{"compound": "hydroxylated (101) face of α-cristobalite SiO2 with 4.9 OH nm⁻² present as single silanols", "system": "band of the skeletal bend at CH bonded to two C and Ru (mixed with the antisymmetric Ru-C stretch of CH bonded to two C and Ru; the lower in wavenumber of 2 such; 2 modes per cell) at the reacting site before the step O-Ru(C5H5)* + H2O → O-Ru(OH)* + CpH (earlier: RuCp2 binds at O-H and loses Cp as CpH), 1.6 nm² cell", "method": "r²SCAN+rVV10", "remark": "such values missed their lab check in r2SCAN+rVV10", "lowest harmonic normal-mode frequency within the band [1/cm]": 577, "maximum harmonic wavenumber among the band's modes [1/cm]": 587}
{"compound": "hydroxylated monoclinic HfO2(-111), with 2.3 terminal OH and 2.3 bridging OH per nm²", "system": "band of the bend of OH bonded to two Hf (the lower in wavenumber of 2 such; 2 modes per cell) at the reacting site before the step O-H* + ZrCl4 → O-ZrCl3* + HCl, 1.3 nm² cell", "method": "r²SCAN+rVV10", "remark": "such values missed their lab check in r2SCAN+rVV10", "lowest harmonic normal-mode frequency within the band [1/cm]": 925, "maximum harmonic wavenumber among the band's modes [1/cm]": 946}
{"compound": "otherwise H-saturated Si(110) surface", "system": "band of the bend of SiH bonded to three Si (4 modes per cell) beside the reacting site before the step Si2H6(g) → SiH3* + SiH3* (at two bonded surface atoms (bare Ge and bare Ge)), 1.3 nm² cell", "method": "r²SCAN+rVV10", "lowest harmonic normal-mode frequency within the band [1/cm]": 617, "maximum harmonic wavenumber among the band's modes [1/cm]": 635}
{"compound": "clean Ir(111)", "system": "band of the Hf-Cl stretch of Cl bonded to Hf (2 modes per cell) at the reacting site after the step HfCl4 → HfCl3* + Cl*, 1.0 nm² cell", "method": "r²SCAN+rVV10", "remark": "such values missed their lab check in r2SCAN+rVV10; the product may have lower forms", "lowest harmonic normal-mode frequency within the band [1/cm]": 360, "maximum harmonic wavenumber among the band's modes [1/cm]": 364}